DFT results

Crystal  Symmetry  System  Theory  Remark  Result
Ca2MnRhO6  P21/m  -  r2SCAN+U  -  ⟨ω_ph⟩ 341 cm⁻¹; Debye temperature from the mean lattice vibrational frequency 654 K; widest gap in the phonon density of states 28 cm⁻¹; E_ZPE 63.4 meV/atom; constant-volume specific heat (Cv, 298 K) 0.588 J g⁻¹ K⁻¹
NbV2Al  Fm-3m  -  r2SCAN  -  phonon free energy F_ph(50 K) 43 meV/atom; phonon free energy F_ph(100 K) 42 meV/atom; phonon free energy F_ph(200 K) 30 meV/atom; phonon free energy F_ph(298 K) 9 meV/atom; phonon free energy F_ph(600 K) -97 meV/atom; phonon free energy F_ph(1000 K) -296 meV/atom
Sr2La2CoW2O12  R-3m  -  r2SCAN+U  has imaginary modes; without LO-TO splitting  highest Γ-point phonon frequency 869 cm⁻¹
Hf6CoBi2  P-62m  -  r2SCAN  -  energy of the highest-frequency phonon mode 27 meV
RhSb3  Im-3  holes  r2SCAN+SOC  The undoped crystal's own electrons and holes change the coefficient by 10 μV/K or more up to 10¹⁸ per cm³ at 300 K, up to 10¹⁹ at 600 K and up to 10¹⁹ at 900 K, and the second set's often at heavier doping and lower temperature too. Those values hang on the gap, and on giving electrons and holes the same relaxation time. HSE06 gives these bands a gap of 0.09 eV  Seebeck coefficient S at T = 900 K and doping concentration 1e+18 cm⁻³ 37 μV/K; Seebeck coefficient S at T = 900 K and doping concentration 1e+19 cm⁻³ 59 μV/K; Seebeck coefficient S at T = 900 K and doping concentration 1e+20 cm⁻³ 90 μV/K
diaspore (AlO(OH))  -  n-type conduction  r2SCAN+SOC  -  Seebeck coefficient S at room temperature and doping concentration 1e+18 cm⁻³ -379 μV/K; Seebeck coefficient S at room temperature and doping concentration 1e+19 cm⁻³ -190 μV/K; Seebeck coefficient S at room temperature and doping concentration 1e+20 cm⁻³ -57 μV/K
Li2B3O4F3  P212121  -  r2SCAN  -  phonon free energy F_ph(50 K) 107 meV/atom; phonon free energy F_ph(100 K) 105 meV/atom; phonon free energy F_ph(200 K) 98 meV/atom; phonon free energy F_ph(298 K) 86 meV/atom; phonon free energy F_ph(600 K) 21 meV/atom; phonon free energy F_ph(1000 K) -114 meV/atom
Mg2HfTiN4  P2/m  -  HSE06+SOC  -  intrinsic charge-carrier density (n_i, 900 K) 6.7e+15 cm⁻³
BaSrTiO4  I4mm  -  r2SCAN  -  constant-volume specific heat (Cv, 298 K) 0.432 J g⁻¹ K⁻¹
Mn(BF4)2  Pnma  -  r2SCAN+U  has imaginary modes  upper limit of the phonon spectrum 1242 cm⁻¹; maximum ω_LO(Γ) 1242 cm⁻¹
BaSn2F6  C2/c  -  r2SCAN  has imaginary modes  wavenumber of the most imaginary phonon mode -21 cm⁻¹; upper limit of the phonon spectrum 502 cm⁻¹; maximum ω_LO(Γ) 495 cm⁻¹
BaGaGeH  P3m1  -  r2SCAN  -  average electronic permittivity ε_el 15.55
Ba3Al2Si2  Immm  -  r2SCAN  -  rms displacement u_rms of Si along [100] at T = 298 K 0.091 Å; rms displacement of Si along the b axis at 298 K 0.122 Å; r.m.s. amplitude of thermal vibration of Si along the c-axis at T = 298 K 0.104 Å
MgTe  Fm-3m  calculated at 300 K  r2SCAN+rVV10  -  phonon frequency below which 50% of the heat is carried 41 cm⁻¹; phonon frequency below which 90% of the heat is carried 88 cm⁻¹
anti-Th3P4-type Y4Sb3  -  -  r2SCAN+rVV10  -  square root of the per-axis mean-square displacement (MSD) of Y at 0 K 0.042 Å; square root of the per-axis mean-square displacement (MSD) of Sb at 0 K 0.038 Å
PdP2  C2/c  -  r2SCAN+SOC  The undoped crystal's own electrons and holes change the coefficient by 10 μV/K or more up to 10¹⁸ per cm³ at 600 K and up to 10¹⁹ at 900 K, and the second set's often at heavier doping and lower temperature too. Those values, of which some even have their sign reversed, hang on the gap, and on giving electrons and holes the same relaxation time. r2SCAN usually makes a gap too narrow. HSE06 gives these bands a gap of 0.99 eV  relaxation-time-normalized conductivity at room temperature (undoped, third-highest principal value) 4.5e-05 ×10¹⁸ per Ω m s; relaxation-time-normalized conductivity at 600 K (undoped, third-highest principal value) 0.031 ×10¹⁸ per Ω m s; relaxation-time-normalized conductivity at 900 K (undoped, third-highest principal value) 0.42 ×10¹⁸ per Ω m s